Pb substituting for Si in chalcopyrite ZnSiP2 (space group I-42d) (1 in 8) was studied in SevenNet-0 (machine-learned potential), where its energy of substitution equals 2.06 eV.